Calculated properties

Within r2SCAN on r2SCAN+rVV10 geometries, an O atom (in C7H11HfO2; bonded to H and Hf; accepting an H bond from O, donating an H bond to O) of the adsorbed product of the step O-Hf(MeCp)2(OMe)* + H2O → O-Hf(MeCp)(OH)(OMe)* + MeCpH (earlier: Hf(MeCp)2Me(OMe) binds at O-H and loses Me as CH4) on α-cristobalite SiO2(101) with 4.9 single silanols per nm² (coverage 0.61 per nm²) (remark: the product may have lower forms) is found to have an atoms-in-molecules (AIM) charge on O in the ground state of -1.35 e, a final-state Bader charge of O, including the core-hole charge of -0.83 e and a gain in QTAIM electron population of the adsorbate due to the core hole (exaggerates the charge transfer) of 0.15.

Within r²SCAN, an added O atom (bonded to 3 Hf at 2.10 to 2.20 Å and 1 Ti at 2.16 Å; 2.1 Å into the monoclinic HfO2(010) from the electrode's outer plane) at interstitial O (2.1 Å into the monoclinic HfO2(010) from the electrode's outer plane) in a stack of metal-insulator-metal stack of monoclinic (010) HfO2 with (001) TiN electrodes (remark: one small model of the interface; the stack has a lower, rebuilt form; includes a wider rearrangement of the stack; atoms move off their sites) is found to have an oxygen net charge from Bader partitioning of the ground-state density of -1.37 e and a number of electrons gained by the core-ionized atom in bands within ~1 eV of EF of 0.00.

Mo_{Ge} in rutile germanium(IV) oxide [#136] (charge +2, atom: O with 1 Mo at 1.85 Å and 2 Ge at 1.94 to 2.04 Å, 1.8 Å from the defect) was studied in r²SCAN, where its QTAIM atomic charge of O in the ground state equals -1.11 e and its change in O Bader charge relative to the perfect crystal equals 0.18 e.

Within r²SCAN, the O_{i}-Sn_{In} associate in bixbyite diindium trioxide (charge +1, on the In site with 6 O at 2.13 to 2.23 Å, atom: O with 1 O at 1.49 Å, 1 Sn at 2.02 Å and 1 In at 2.22 Å, part of the defect) is found to have a QTAIM atomic charge of O in the ground state of -0.71 e and a change in O Bader charge relative to the perfect crystal of 0.58 e.

Within r2SCAN on r2SCAN+rVV10 geometries, an O atom (bonded to H and C, and to Cu of the surface; donating an H bond to O) of intact adsorbed hexafluoroacetylacetone (enol) on bare Cu(111) surface (adsorption density 1.14 nm⁻²) is found to have an atoms-in-molecules (AIM) charge on O in the ground state of -1.18 e, a final-state Bader charge of O, including the core-hole charge of -0.80 e and a gain in QTAIM electron population of the adsorbate due to the core hole (exaggerates the charge transfer) of 0.60.

Within r2SCAN on r2SCAN+rVV10 geometries, an O atom (in OS; bonded to S) of reacted SOCl2 (split into OS (on Rh) and 2 × Cl (on Rh)) on bare Rh(111) surface (adsorption density 1.01 nm⁻²) (remark: other products may be lower) is found to have an atoms-in-molecules (AIM) charge on O in the ground state of -1.14 e, a final-state Bader charge of O, including the core-hole charge of -0.76 e and a gain in QTAIM electron population of the adsorbate due to the core hole (exaggerates the charge transfer) of 0.97.

The N_{i}-H_{i} associate in monoclinic hafnium(IV) oxide (in the q = +2 charge state) was studied in r²SCAN, where its ⟨q_Bader⟩ over 2 O atoms at 2.9 Å from the defect centre equals -1.35 e, its ⟨q_Bader⟩ over 2 Hf atoms at 3.0 Å from the defect centre equals 2.65 e, its Bader charge of one Hf atom 3.2 Å from the defect center equals 2.65 e, its Bader charge of one O atom 3.3 Å from the defect center equals -1.35 e, its Bader charge of one O atom 3.4 Å from the defect center equals -1.35 e and its Bader charge of one Hf atom 3.8 Å from the defect center equals 2.65 e.

Within r2SCAN on r2SCAN+rVV10 geometries, an O atom (in AlClHO; bonded to H and Al, and to Zn of the surface) of the adsorbed product of the step O-AlMeCl* + H2O → O-AlCl(OH)* + CH4 (earlier: AlMe2Cl monomer binds at O-H and loses Me as CH4) on amorphous InGaZnO4 surface at a coverage of 6.9 OH per nm² (adsorption density 0.86 nm⁻²) (remark: one small patch, and a learned potential made the glass; the surface is metastable, as it has a lower form; the product may have lower forms) is found to have an atoms-in-molecules (AIM) charge on O in the ground state of -1.44 e, a final-state Bader charge of O, including the core-hole charge of -0.84 e and a gain in QTAIM electron population of the adsorbate due to the core hole (exaggerates the charge transfer) of 0.17.

Within r2SCAN on r2SCAN+rVV10 geometries, a surface O atom (bonded to 5 Al; 2.2 Å below the adsorbate-free surface's top heavy atom; one of 2 alike) beside reacted AlMe3 (split into CH3Al (on O) and 2 × CH3 (on Al)) on bare α-Al2O3(0001) (coverage 0.73 per nm²) (remark: other products may be lower) is found to have an atoms-in-molecules (AIM) charge on O in the ground state of -1.70 e, a final-state Bader charge of O, including the core-hole charge of -0.99 e and a full span of initial-state O 1s XPS shifts within the set of like atoms (highest − lowest) of 0.12 eV.

Within r²SCAN, the O_{i}-O_{i} associate in monoclinic zirconium(IV) oxide (in the q = -2 charge state) is found to have a ⟨q_Bader⟩ over 2 O atoms at 0.7 Å from the defect centre of -0.69 e, a ⟨q_Bader⟩ over 2 O atoms at 2.3 Å from the defect centre of -1.28 e, a ⟨q_Bader⟩ over 3 Zr atoms at 2.3 Å from the defect centre of 2.64 e, a ⟨q_Bader⟩ over 2 O atoms at 2.6 Å from the defect centre of -1.29 e, a Bader charge of one O atom 2.8 Å from the defect center of -1.30 e and a Bader charge of one Zr atom 2.9 Å from the defect center of 2.64 e.

An O atom (bonded to C, and to Si of the surface; O-C 1.20 Å, O-surface Si 1.95 Å) of intact adsorbed Mo(CO)6 on pristine p(2×2)-reconstructed Si(100) with buckled dimers (adsorption density 0.85 nm⁻²) was studied in r2SCAN on r2SCAN+rVV10 geometries (remark: at best metastable, as a reacted form is lower), where its atoms-in-molecules (AIM) charge on O in the ground state equals -1.34 e.

An O atom (bonded to 3 Hf at 2.03 to 2.15 Å; 4.4 Å into the monoclinic HfO2(010) from the electrode's outer plane) in a stack of monoclinic HfO2(010) between W(110) electrodes was studied in r²SCAN (remark: one small model of the interface), where its oxygen net charge from Bader partitioning of the ground-state density equals -1.34 e and its number of electrons gained by the core-ionized atom in bands within ~1 eV of EF equals 0.00.